Calculated properties

rhombohedral perovskite AlLaO<sub>3</sub>, Ca incorporated on the La sublattice adjacent to a H interstitial defect, charge 0, C1 symmetry, local vibrational mode: the 3rd highest of 3, a bend or wag of H across its bond to O by RPBE at r²SCAN's lattice => harmonic wavenumber 950 cm-1
diffusion of the O vacancy along the Σ5 (310)[001] symmetric tilt grain boundary in rock-salt MgO, charge +2 by GGA-PBEsol (remark: the same calculation in r2SCAN missed its lab check; no finite-size charge correction) => migration barrier along [001] 1.49 eV, migration barrier along [1-30] 2.06 eV, migration barrier along the easiest direction, referenced to bulk -0.59 eV
gas-phase protolysis Ru(CH2CHCH2)2(cod) + N2H4 → Ru(CH2CHCH2)(NH2NH)(cod) + CH3CHCH2, cod: 1,5-cyclooctadiene by ωB97X-D3(BJ) => ΔS‡ (298 K, 1 bar, singlet path, vs. separated reactants) -168.8 J/(mol K), change in zero-point energy on going from the free reactants to the singlet transition state -7.4 kJ mol⁻¹
AlH2(N(CH3)2) adsorbed on Al-terminated D023-ZrAl3(110) by RPBE//rev-vdW-DF2 (remark: the same calculation in rev-vdW-DF2 missed its lab check on binding energies) => harmonic Gibbs free energy of adsorption at 10 Pa and 200 °C -0.27 eV, harmonic Gibbs free energy of adsorption at 10 Pa and 300 °C 0.01 eV, harmonic Gibbs free energy of adsorption at 10 Pa and 400 °C 0.29 eV
C in Fd-3m, Co on C's site, net spin 2 μB at charge -1 and 3 μB at charge -2 by DD-r²SCAN (remark: such barriers missed their lab check, and real ones can be far lower) => electron capture barrier E<sub>b</sub> (classical, CCD, initial charge state q = -1) 0.68 eV, activation barrier for capture of an electron at charge -1, Marcus model 0.65 eV
beta-Ga<sub>2</sub>O<sub>3</sub> in C2/m, monoclinic, Li incorporated on the Ga sublattice adjacent to a H interstitial defect, charge +1, spin 1, on the Ga site with 4 O at a mean 1.84 Å, about Cs symmetry, nucleus: Ga with 6 O at 1.93 to 2.07 Å, 2.0 Å from the atom with the most spin, mean of 2 alike by HSE (remark: the isotropic part lacks core polarization) => isotropic hyperfine parameter a(⁶⁹Ga) -29.3 MHz, ⁶⁹Ga anisotropic hyperfine parameter b (A∥ = a + 2b) -0.25 MHz
Ni(PF<sub>3</sub>)<sub>2</sub>* → Ni(PF<sub>3</sub>)* + PF<sub>3</sub>* step on the Ni-terminated (100) facet of δ-Ni<sub>2</sub>Si, indexed with b < a < c by harmonic transition-state theory on rev-vdW-DF2 (remark: this method missed its lab check on barriers; no saddle, as the path falls straight to the products) => log10 k<sub>f</sub>(200 °C) in s⁻¹ 13.0, log10 k<sub>f</sub>(300 °C) in s⁻¹ 12.8, log10 k<sub>f</sub>(400 °C) in s⁻¹ 12.7, log10 of the reverse rate constant in s⁻¹ at 300 °C, per site at unit coverages 4.8
amorphous In-Ga oxide (In:Ga = 1:1), O atom (bonded to 2 In and 1 Ga; 3.18 Å from the defect) at an O vacancy (charge +2; the missing O was bonded to 1 In and 2 Ga; nearest metals Ga at 1.8 Å, Ga at 2.3 Å, In at 2.5 Å, In at 3.1 Å and In at 3.4 Å) by r²SCAN (remark: not checked against measurements; a learned potential made the glass; without the cell's charged background, about 0.2 eV higher per unit of positive charge; with the core hole its sign may differ) => ΔE<sub>B</sub>(O 1s, initial state) with respect to the pristine-film O average -0.43 eV, initial-state O 1s core-level binding energy shift relative to the same atom in the defect-free structure -0.14 eV
amorphous In-Ga-Zn-O (In:Ga:Zn = 5:1:6), O atom (of those within 4 Å) whose 1s level changes most at an O vacancy (charge 0) by LAK ΔSCF on r²SCAN geometries (remark: not checked against measurements; a learned potential made the glass; some sites may ionize in a larger cell; some sites include a lasting rearrangement of the glass) => avg. ΔBE(O 1s) (26 sites, vs. mean O BE of the defect-free film) 0.12 eV, minimum ΔE<sub>B</sub>(O 1s) over 26 sites, referenced to the mean for O in the defect-free film -1.30 eV, highest O 1s core-level shift among 26 sites, relative to the mean O 1s binding energy of the defect-free film 0.85 eV, O 1s ΔBE spread (1σ over 26 sites) 0.45 eV, ΔBE(O 1s) vs. the defect-free film's O mean, avg. of the 3 sites bonded to 1 Ga + 3 Zn 0.43 eV, mean O 1s binding energy of the 3 sites bound to 2 In, 1 Ga and 1 Zn minus that of all O atoms in the defect-free film 0.34 eV
hydroxylated α-Al<sub>2</sub>O<sub>3</sub>(0001) slab bearing 15.3 bridging OH per square nanometer of surface, band of the Si-O stretch of O bonded to two Al and Si (one mode per cell) at the reacting site after the step O-H* + O-SiMe2(NMe2)* → (O)2SiMe2* + HNMe2 (earlier: SiMe2(NMe2)2 binds at O-H and loses NMe2 as HNMe2), 1.4 nm² cell by GGA-PBEsol (remark: such values missed their lab check in r2SCAN+rVV10; the product may have lower forms) => harmonic wavenumber 958 cm-1
bixbyite In2O3 in Ia-3, Os on In's site, charge +3, spin 1, on the In site with 6 O at a mean 2.19 Å, about C2 symmetry, nucleus: O with 1 Os at 1.87 Å and 3 In at 2.34 to 2.43 Å, 1.87 Å from the atom with the most spin, mean of 2 alike by r²SCAN on HSE06 geometries (remark: in a test radical the isotropic part was over 25% off the all-electron value) => ¹⁷O isotropic hyperfine coupling constant -10.7 MHz, A<sub>dip</sub>(¹⁷O) (A∥ = A<sub>iso</sub> + 2A_dip) 5.46 MHz
m-ZrO<sub>2</sub>, F incorporated on the O sublattice adjacent to N incorporated on the O sublattice, charge +1, spin 1/2, on the O site with 3 Zr at a mean 2.09 Å and the O site with 3 Zr at a mean 2.09 Å, about C1 symmetry, nucleus: Zr with 5 O at 2.05 to 2.22 Å, 1 N at 2.13 Å and 1 F at 2.35 Å, 2.13 Å from the atom with the most spin by PBEsol on HSE06 geometries (remark: this charge is never the stable one; the sign means little, as η is near 1) => quadrupolar coupling constant of ⁹¹Zr -40.5 MHz
gas-phase reaction Ti(CH<sub>3</sub>O)I<sub>3</sub> + CH<sub>3</sub>OH → Ti(CH<sub>3</sub>O)<sub>2</sub>I<sub>2</sub> + HI by transition-state theory with Eckart tunneling on ωB97M-V//ωB97X-D3(BJ) (remark: this method missed its lab check on rates) => log10(k<sub>∞</sub>/cm³ molecule⁻¹ s⁻¹) at 100 °C -15.6, log10(k<sub>∞</sub>/cm³ molecule⁻¹ s⁻¹) at 200 °C -15.3, log10(k<sub>∞</sub>/cm³ molecule⁻¹ s⁻¹) at 300 °C -15.1, log10(k<sub>∞</sub>/cm³ molecule⁻¹ s⁻¹) at 400 °C -14.9
cubic Nb in Im-3m, cubic, in tension along [111], other stresses relaxed by GGA-PBEsol (remark: the same calculation in r2SCAN missed its lab check; in r2SCAN an instability sets in before the peak) => ideal tensile strength σ<sub>ideal</sub> at the first Cauchy stress maximum 29.0 GPa
aqueous cleavage of the Si-O bond of Si(CH3)(OH)2-OSiH3 (a cluster model of a low-k organosilicate) by water (helped by F⁻), 3 further explicit waters, etchant at 1 mol/L, associative path by ωB97M-V/C-PCM//B3LYP-D4 (remark: this method missed its lab check; the change with temperature is unreliable) => base-10 logarithm of the per-bond Eyring rate in s⁻¹ at 80 °C and an etchant concentration of 1 mol L⁻¹ -1.3
hexagonal La<sub>2</sub>O<sub>3</sub>, Y incorporated on the La sublattice adjacent to a H interstitial defect, charge +1, C1 symmetry, local vibrational mode: the 3rd highest of 3, a bend or wag of H across its bond to O by r²SCAN => harmonic wavenumber 667 cm-1
rutile GeO<sub>2</sub>, Mg interstitial defect, charge +2, no free-carrier scattering, 1e20 defects/cm³, 300 K, relaxation-time approximation by r²SCAN + T-matrix and Boltzmann transport (remark: this method missed its lab check on dopants that give free carriers; the defect's scattering is probably a little low) => upper cutoff frequency for 50% of the cumulative phonon thermal conductivity 3.5 THz, phonon mean free path at 50% cumulative thermal conductivity 56 nm
β-ZrF<sub>4</sub>(100) slab with one ZrF<sub>4</sub> unit added, reaction Zr(CH3COO)3* + F* + CH3COOH(g) → Zr(CH3COO)4* + HF(g) at the added Zr atom (originally bonded to 6 F), 1.54 nm² cell by RPBE//r²SCAN+rVV10 (remark: not checked against measurements; a state may be metastable; crowded by its periodic images) => reaction energy for uptake of the ligand 0.80 eV
hexagonal GaN in P6<sub>3</sub>mc, hexagonal, iron on the gallium site at the undissociated basal-plane screw dislocation, Burgers vector 1/3⟨11-20⟩, line along ⟨11-20⟩, core structure: shuffle set, in the middle of a six-membered ring, one defect per 12.7 Å of line by r²SCAN (remark: not checked against measurements) => +1/0 charge-state transition energy at the dislocation core, referenced to the bulk valence band edge 0.35 eV, 0/-1 charge-state transition energy at the dislocation core, referenced to the bulk valence band edge 1.86 eV
gaseous Re(OH), name: hydroxorhenium by G0W0@ωB97X-D3(BJ)//ωB97X-D3(BJ) (remark: not checked against measurements) => binding energy of occupied level 1 counted down from the HOMO, degenerate levels counted once 7.1 eV, binding energy of occupied level 2 counted down from the HOMO, degenerate levels counted once 8.9 eV, binding energy of occupied level 3 counted down from the HOMO, degenerate levels counted once 9.1 eV, binding energy of occupied level 4 counted down from the HOMO, degenerate levels counted once 9.6 eV, binding energy of occupied level 5 counted down from the HOMO, degenerate levels counted once 9.9 eV, binding energy of occupied level 6 counted down from the HOMO, degenerate levels counted once 12.2 eV
Si–O bond cleavage in Si(OSiH<sub>3</sub>)<sub>2</sub>F-OSiH<sub>3</sub> (a cluster model of SiO<sub>2</sub>) by H<sub>2</sub>SO<sub>4</sub> in aqueous solution, 3 further explicit waters, etchant at 1 mol/L, its parts already together, associative path by LC-ωPBE-D3(BJ)/SMD//B3LYP-D4 (remark: this method missed its lab check) => Gibbs free energy of TS3 (Si-O bond cleavage) relative to the separated reactants at 25 °C 73.1 kJ mol⁻¹
reaction CH3C(CH2)C(CH3)CH3* → dmbd* + H* on Al/Ru-terminated RuAl(110), dmbd: 2,3-dimethylbutadiene by rev-vdW-DF2 (remark: not checked against measurements) => reaction energy with each species adsorbed separately -0.49 eV
additional palladium atom in the amorphous Ru<sub>80</sub>P<sub>20</sub> matrix, relaxed from the largest voids, mean over sites by PBEsol on r²SCAN geometries (remark: not checked against measurements; a learned potential made the glass; some hops don't start from their lowest state) => E<sub>sol</sub> at the TS of the minimum-barrier hop (vs. bulk Pd) 2.04 eV
a-HfO<sub>2</sub> on a-In<sub>2</sub>O<sub>3</sub>, O atom (bonded to 3 In at 2.04 to 2.11 Å; 2.9 Å from the defect's centre; 3.2 Å into the amorphous In2O3 from the interface) at an In vacancy with added 3 H (charge 0; 3.4 Å into the amorphous In2O3 from the interface) in a stack by r²SCAN ΔSCF on HSE06 geometries (remark: atoms' shifts narrowly missed their lab check; one small model of the interface; includes a wider rearrangement of the stack) => ΔE<sub>B</sub>(O 1s) referenced to the average line position inside the a-In<sub>2</sub>O<sub>3</sub> layer without the defect -0.35 eV
amorphous Ga-Zn oxide (Ga:Zn = 2:1), O atom (bonded to 2 Ga and 1 Zn; 2.80 Å from the defect) at an O vacancy (charge +2; the missing O was bonded to 2 Ga and 1 Zn; nearest metals Ga at 1.8 Å, Zn at 2.3 Å, Ga at 2.4 Å, Ga at 3.1 Å and Ga at 3.1 Å) by HSE06 on r²SCAN geometries (remark: such values missed their lab check; a learned potential made the glass) => ¹⁷O quadrupolar coupling constant C_Q 6.36 MHz
pseudomorphic Al0.25Ga0.75N on GaN(0001), Ga atom (bonded to 3 N at 1.97 to 2.08 Å and 1 Ga at 2.67 Å; 1.8 Å from the defect's centre; 0.9 Å into the GaN from the interface at the Ga face (0001) of GaN) at an N vacancy (charge -1; 1.6 Å into the GaN from the interface at the Ga face (0001) of GaN) in a stack by HSE06 ΔSCF (remark: atoms' shifts narrowly missed their lab check; one small model of the interface; the alloy is an ordered stand-in) => ΔE<sub>B</sub>(Ga 2p) relative to the same atom in the defect-free system -0.86 eV
Ge vacancy near the Al<sub>2</sub>O<sub>3</sub>/Ge(001) interface, 7.6 Å into the Ge from interface 1, the upper (001) face of Ge against Al2O3, at a site bonded to 4 Ge by TASK (remark: one site in one model; a nearby site is lower; a lower state of another sort isn't counted; not converged with the cell's size; the same calculation in HSE06 missed its lab check) => effective correlation energy U for defect charge q = -2 0.36 eV
hafnon (HfSiO<sub>4</sub>), Mn incorporated on the Hf sublattice, net spin 5 μB at charge +2 and 4 μB at charge +1 by DD-r²SCAN (remark: the spin is unsure; one vibration describes it poorly; the carrier changes its orbital on the way; from an extrapolated curve; such barriers missed their lab check, and real ones can be far lower) => classical hole-capture energy barrier from the crossing of the configuration-coordinate curves, initial charge +1 0.09 eV, hole capture barrier from Marcus theory (initial charge state +1) 0.09 eV
α-cristobalite SiO2(101) with 4.9 single silanols per nm², loss peak (mostly the O-H stretch of hydrogen-bonded OH bonded to Si; the lower in wavenumber of 2 such) in the infrared difference spectrum (after less before, reacting groups only, field normal to the surface, 20 cm-1 line width) of the step Hf-O-H* + AlMe3 → Hf-O-AlMe2* + CH4 (earlier: HfCl4 binds at O-H and loses Cl as HCl, then H2O replaces the grafted group's Cl with OH, releasing HCl (three times)), 1.6 nm² cell by r²SCAN+rVV10 (remark: not checked against measurements; the product may have lower forms) => IR intensity loss per cell (equivalent single line of the same peak height) 71 km/mol
3-atom In nucleus on an Ag(111) substrate, lowest form found, unreacted with the surface by r²SCAN+rVV10 (remark: this method missed its lab check) => energy gain per atom on clustering of isolated adatoms (positive if clustering is favourable) 0.21 eV, single-atom removal energy, referenced to an isolated adatom on the surface 0.40 eV, energy released per atom on forming the adsorbed cluster from free gas-phase atoms (positive if exothermic) 2.62 eV
amorphous ternary oxide containing indium and zinc in a mole ratio of 1 to 1, Zn atom (bonded to 4 O; 3.44 Å from the defect) at an O vacancy holding one H (charge -1; as H on metal; the missing O was bonded to 3 In; nearest metals In at 2.1 Å, In at 2.2 Å, In at 2.3 Å, Zn at 3.1 Å and Zn at 3.2 Å) by r²SCAN (remark: such values missed their lab check; a learned potential made the glass; it may ionize in a larger cell; metals trap two of the electrons, and in HSE06 such forms are almost never as stable as charge +1) => ⁶⁷Zn quadrupole coupling constant (C_Q) 35.4 MHz, quadrupolar asymmetry parameter η<sub>Q</sub> 0.32
GaF<sub>3</sub>(01-12) slab at its fivefold-coordinated site, ligand transfer F* + Ga(NMe2)3 → NMe2* + GaF(NMe2)2, which hands NMe2 to a top Ga atom (originally bonded to 5 F), 2.01 nm² cell by rev-vdW-DF2//r²SCAN+rVV10 (remark: not checked against measurements; other bonds change too) => ΔE (separated reactants → separated products) -0.50 eV, ΔE<sub>des</sub> of the gaseous product 1.85 eV